Formula & Symmetry & Theory & Result \\
\hline
BiNi$_3$S$_2$ & I4/mmm, No. 139 & DFT-r2SCAN & current spin polarization (I$_{maj}$ − I$_{min}$)/(I$_{maj}$ + I$_{min}$) 26 %; lowest Drude plasma frequency in any crystal direction 3.04 eV; largest principal value of the plasma frequency tensor 4.67 eV; resistivity scaling figure of merit ρ$_0$ × λ 14.0 10⁻¹⁶ Ω m²; resistivity–mean free path product along the most favorable axis 11.8 10⁻¹⁶ Ω m²; highest ρλ among the transport axes 22.3 10⁻¹⁶ Ω m² \\
Sr$_2$YH$_7$ & Immm, No. 71 & r2SCAN+rVV10 & crystal density 3.51 g/cm3; cohesive energy 3.12 eV/atom \\
Tl$_2$PbF$_4$ & I4/mmm, No. 139 & r2SCAN+rVV10 & ΔE$_f$ -2.18 eV/atom \\
SrCu$_2$GeS$_4$ & I222, No. 23 & DFT-r2SCAN & ΔE$_f$ -0.89 eV/atom \\
RbCrF$_4$ & P4/mmm, No. 123 & DFT-r2SCAN & maximum on-site magnetic moment 2.36 μB; μ$_{0M}$ 0.00 T; energy by which FM order is favored over the best competing order -41.7 meV per magnetic atom \\
Ni$_2$SbTe$_2$ & R3m, No. 160 & r2SCAN+rVV10 & energy above the convex hull of competing phases 5 meV/atom; DOS(E$_F$) 0.46 per eV per atom \\
ScP$_3$O$_8$F$_2$ & C2, No. 5 & DFT-r2SCAN & average volume per atom 18.6 A^3/atom \\
La$_3$BS$_6$ & Cmc2$_1$, No. 36 & DFT-r2SCAN & net magnetization 0.00 μB per atom \\